| Crystal | Symmetry | Functional | Result |
|---|---|---|---|
| monoclinic ordered Sn0.75Ge0.25O2 | C2/m, monoclinic | DFT (PBEsol) | directionally averaged hole effective mass (harmonic mean) 1.431 mₑ |
| B2AlSb3 | C2221 | DFT (LDA) | calculated lowest direct bandgap 0.386 eV |